Calculated properties

| formula | space group | method | result |
|---|---|---|---|
| potassium lithium antimonide K5LiSb2 | R-3m | MACE-MPA-0 (machine-learned potential) | Voigt–Reuss–Hill shear modulus 6.20 GPa; E_Hill 16.31 GPa; c11 28.09 GPa; c12 12.12 GPa; c13 4.21 GPa; c33 34.47 GPa |
| strontium calcium oxide SrCaO4 | C2/m | DFT (PBEsol) | bulk modulus K 79 GPa |